{"formula": "(101) surface of α-cristobalite SiO₂ with 4.9 Q³ silanols/nm²", "case": "band of the O-H stretch of weakly hydrogen-bonded OH bonded to Si (one mode per cell) at the reacting site before the step O-HfCl3* + H2S → O-HfCl2(SH)* + HCl (earlier: HfCl4 binds at O-H and loses Cl as HCl), cell covering 1.6 square nanometres", "xc": "PBEsol", "mean bond distance of the stretching bonds [Å]": 0.985}
{"formula": "Si(001)-(2×1) slab with the remaining surface sites passivated by hydrogen", "case": "band of the Si-Si stretch of SiH2 bonded to two Si (mixed with the Si-Si stretch of SiH3 bonded to Si; motion of the slab's own bonds; one mode per cell) at the reacting site after the step Si2H6(g) → Si2H5* + H* (at the two atoms of one dimer (bare Si and bare Si)), cell covering 2.4 square nanometres", "xc": "PBEsol", "remark": "the product may have lower forms", "mean bond distance of the stretching bonds [Å]": 2.352}
{"formula": "β-Si₃N₄(0001) with NH₂ and NH coverages of 6.0 and 6.0 nm⁻²", "case": "band of the N-H stretch of hydrogen-bonded NH2 bonded to two Si (the higher in wavenumber of 2 such; one mode per cell) at the reacting site before the step N-MoCl4* + NH3 → N-MoCl3(NH2)* + HCl (earlier: MoCl5 binds at N-H and loses Cl as HCl; one surface proton had also moved), cell covering 1.5 square nanometres", "xc": "PBEsol", "mean bond distance of the stretching bonds [Å]": 1.052}